{"compound": "free-standing (010) slab of monoclinic (P21/c) HfO2 with 2 cation layers", "system": "pristine surface", "method": "r2SCAN+rVV10", "remark": "not checked against measurements; it may have no barrier to the lower form; only metastable", "distance between cation planes 1 and 2, counting inward from the surface (average of top and bottom faces) [Å]": 2.451}
{"compound": "free-standing ZrO2 slab (parent phase: tetragonal P42/nmc, orientation: (101), cation layers: 5)", "system": "3 adsorbed NH3 per face per 45 Å² surface unit cell, indices based on a 3.6 × 3.6 × 5.2 Å unit cell", "method": "r2SCAN+rVV10", "remark": "not checked against measurements; it may have no barrier to the lower form; only metastable", "distance between cation planes 1 and 2, counting inward from the surface (average of top and bottom faces) [Å]": 2.984, "distance between cation planes 2 and 3, counting inward from the surface (average of top and bottom faces) [Å]": 2.974}